formula; symmetry; system; method; workfunction [eV]
Mo₂WSi₆(001) surface; C222, orthorhombic; 19.7 Å film; PW91; 4.23
W2MoSi6; I4/mmm; (110) surface, 4.5 Å film; PBEsol; 4.49